Calculated properties

[transition-state theory on r2SCAN+rVV10] amorphous organosilicate dielectric (SiCOH) containing one -CH3 group per silicon atom (simulated as Si₂₂C₂₂O₃₃H₆₆), reaction Si-CH3 + HCl → Si-Cl + CH4 of one molecule with one Si-CH3 bond, for one 1.85 Å Si–C bond selected for low transition-state energy, attacked Si coordinated by 2 O and 2 C, leaving C by 3 H and 1 Si, at 111°, 111° and 113° to the breaking bond (remark: not checked against measurements; the glass is a bond-switching model; no tunnelling or back reaction): log₁₀(k0/s⁻¹) at 900 °C, with the zero-point term absorbed into the prefactor k0 = 12.4
[harmonic transition-state theory on rev-vdW-DF2] elementary step HCHO* → HCO* + H* at the N/Ti-terminated (100) surface of TiN (remark: this method missed its lab check on barriers): base-10 logarithm of the forward reaction rate constant in s⁻¹ at 200 °C = 0.7, base-10 logarithm of the forward reaction rate constant in s⁻¹ at 300 °C = 2.9, base-10 logarithm of the forward reaction rate constant in s⁻¹ at 400 °C = 4.4, log10 of the backward rate constant in site⁻¹ s⁻¹ at 300 °C and unit coverages = 10.5, log10 of the reactive uptake coefficient per gas-surface collision at T = 300 °C = -3.5
[optB88-vdW on rev-vdW-DF2 geometries] bare Cu(100) surface, ordered monolayer of the phosphonic acid C18H39O3P (R-PO(OH)2 → RPO3H* + ½ H2, R = octadecyl), packing density 5.26 molecules/nm², 2 per supercell (remark: not checked against measurements; a proton has passed between the heads, so the equation gives their average form): per-molecule reaction energy ΔEr (from the uncoated surface and gaseous reactant, ΔEr < 0 favorable) = -3.96 eV
[PBEsol] IrAl (CsCl prototype), Σ3 (111)[11̄0] symmetric tilt grain boundary, Cl on Al site, area per solute atom of 0.62 nm² (remark: not checked against measurements; the fracture surfaces are metastable): change in Griffith work of interfacial separation per solute atom (Rice-Wang, negative if embrittling), solute at the energetically preferred site on either fracture surface = -3.30 eV
[LAK on r2SCAN geometries] low-density amorphous structure of InGaZnO₄ at 5.53 grams per cubic centimetre, O atom (bonded to 3 In and 1 Zn; 2.97 Å from the defect) at an O vacancy (charge 0; the missing O was bonded to 1 In, 1 Ga and 1 Zn; nearest metals Ga at 1.6 Å, In at 1.8 Å, Zn at 1.9 Å, Zn at 3.1 Å and Zn at 3.1 Å) (remark: such values missed their lab check; a learned potential made the glass; includes a lasting rearrangement of the glass): nuclear quadrupole coupling constant C_Q of ¹⁷O = 2.63 MHz
[r2SCAN on r2SCAN+rVV10 geometries] bare Si(100), with buckled dimers (p(2×2)), P atom (bonded to 2 Si of the surface) of reacted PCl3 (split into P (on Si) and 3 × Cl (on Si)), coverage 0.85 per nm² (remark: other products may be lower): Bader charge on P in the ground state = -1.25 e, net Bader charge of the core-ionized phosphorus atom, core-hole charge included = -1.18 e, number of electrons gained by the adsorbate on core-hole formation from Bader analysis, which overestimates the charge transfer = 0.82
[transition-state theory on ωB97M-V//r2SCAN+rVV10] hydroxylated m-ZrO₂(1̄11) with 4.5 × 10¹⁴ bridging OH/cm², reaction C3H9Si* + H2 → C3H10Si + H* at a full inhibitor layer of (dimethylamino)trimethylsilane (bound by SiMe3(NMe2) + H* → SiC3H9* + C2H7N; 3.0 per nm²), lateral cell area 1.33 nm², under 10 Pa of gas (remark: r2SCAN+rVV10 missed its lab check on layers' densities and losses; with estimated vibrations): log10 of the surface reaction rate constant relative to the adsorbed state, k in s⁻¹, T = 250 °C = -12.0
[ωB97M-V/SMD//B3LYP-D4] HF-mediated Ge–Si bond scission in the SiGe model cluster GeH(OH)₂-SiH₃ in water, plus 3 explicit H2O, etchant conc. 1 M, proceeding associatively (remark: this method missed its lab check): electronic energy of the pre-reaction complex with respect to the separated reactants = -37.8 kJ mol⁻¹, Eel(TS1) − Eel(separated reactants) for Ge–F bond formation with 2 H transfers = 2.0 kJ mol⁻¹, electronic energy change from the separated reactants to the first intermediate (adduct) = -10.7 kJ mol⁻¹, electronic energy change from the isolated reactants to transition state 2 (Ge-Si bond dissociation) = 104.3 kJ mol⁻¹, electronic energy of the second intermediate (bond cleaved, new group on the central atom) relative to the separated reactants = 104.0 kJ mol⁻¹, E_rel of TS3 (2 H transfers, electronic energy, zero at isolated reactants) = 108.9 kJ mol⁻¹
[HSE06 on r2SCAN geometries] added Mo atom in a-In₂O₃, EF at midgap (remark: not checked against measurements; a learned potential made the glass; the cell was lower at charge +5, which isn't counted): charge state with the lowest formation energy = 6 e
[r2SCAN+rVV10] antipolar orthorhombic (Pbca) Hf0.5Zr0.5O2 with Co on 3.12% of the cation sites and compensating vacancies on 1.56% of the O sites, stress-free, one quasi-random Zr16Hf15CoO63 cell (remark: not checked against measurements): short lattice constant of the pseudocubic cell = 5.009 Å, length of the middle pseudocubic axis = 5.076 Å, longest edge of the pseudocubic cell = 5.234 Å
[a collision-limit estimate on ωB97M(2)//PBE0-D3(BJ)] gas-phase reaction CdF → Cd + F (remark: not checked against measurements): log₁₀ of the upper-bound high-pressure-limit rate coefficient in s⁻¹ at 200 °C = -12.9, log₁₀ of the upper-bound high-pressure-limit rate coefficient in s⁻¹ at 300 °C = -8.1, log₁₀ of the upper-bound high-pressure-limit rate coefficient in s⁻¹ at 400 °C = -4.8
[rev-vdW-DF2//r2SCAN+rVV10] hydroxylated α-Al₂O₃(0001) (15.3 μ-OH nm⁻²) after adsorbing 2.9 HF nm⁻², 1.37 nm² supercell (remark: a rebuilt layer, which a real surface needn't reach): shift of the vacuum level from the unmodified surface, relative to the potential deep in the slab = 0.86 eV
[a collision-limit estimate on CCSD(T)//PBE0-D3(BJ)] gas-phase reaction AuCl(N2) → AuCl + N2 (remark: not checked against measurements): log₁₀ of the upper-bound high-pressure-limit rate coefficient in s⁻¹ at 200 °C = 5.6, log₁₀ of the upper-bound high-pressure-limit rate coefficient in s⁻¹ at 300 °C = 7.7, log₁₀ of the upper-bound high-pressure-limit rate coefficient in s⁻¹ at 400 °C = 9.1
[B2GP-PLYP-D3(BJ)//ωB97X-D3(BJ)] gas-phase dissociative ionization e⁻ + ZnMe(OSiMe3) → Zn(OSiMe3) + CH3⁺ + 2 e⁻ (remark: not checked against measurements): thermochemical onset at 0 K = 12.97 eV
[TASK] C_O + F near the interface of amorphous Al₂O₃ on amorphous InGaZnO₄, at a depth of 1.2 Å in amorphous InGaZnO₄ from interface 1 (remark: one site in one model; a metastable level in HSE06; the glass itself may hold the carrier; includes a wider rearrangement of the stack; the same calculation in HSE06 missed its lab check): Fermi level above the amorphous InGaZnO₄ VBM at which charge states +2 and +1 have equal formation energy = 2.07 eV
[HSE06+rVV10 on r2SCAN+rVV10 geometries] one Rh atom on free-standing graphene with a six-atom hole (one ring) whose 6 rim atoms each carry one F (remark: not checked against measurements; a trap on the path costs more to leave): permeation barrier across the sheet, referenced to the landing site = 1.86 eV